Crystal	Space group	Case	Theory	Remark	Result
Fe<sub>2</sub>Co<sub>2</sub>PdPtNi<sub>2</sub>	R3m	1 + 1 superlattice	PBE	-	density of states within about 0.4 eV of the Fermi level 1.241 states/eV per atom; spin polarisation near the Fermi level -66.00 %; largest spin moment on one atom 2.811 μB
HfZrTi2Si2Ge2	Pm	1 + 1 superlattice	r2SCAN	-	density of states within about 0.4 eV of the Fermi level 0.343 states/eV per atom
HfZrTaNbSe<sub>8</sub>	P2/m	1 + 1 superlattice	r2SCAN	-	density of states within about 0.4 eV of the Fermi level 0.412 states/eV per atom
Co<sub>3</sub>Ag	P6<sub>3</sub>/mmc	-	PBE	doubtful	density of states within about 0.4 eV of the Fermi level 1.142 states/eV per atom; spin polarisation near the Fermi level -74.13 %
Ba2CuO2Te	P4/mmm	-	PBE+U	-	density of states within about 0.4 eV of the Fermi level 0.308 states/eV per atom
HfZrNbNiSi<sub>4</sub>	Pm	1 + 1 superlattice	r2SCAN	-	density of states within about 0.4 eV of the Fermi level 0.424 states/eV per atom
Nb<sub>3</sub>Au	Pm-3n	-	LDA	-	density of states within about 0.4 eV of the Fermi level 1.144 states/eV per atom
Fe<sub>2</sub>Sb<sub>2</sub>PS	Pm	-	LDA	-	density of states within about 0.4 eV of the Fermi level 0.437 states/eV per atom; spin polarisation near the Fermi level -12.66 %; largest spin moment on one atom 0.688 μB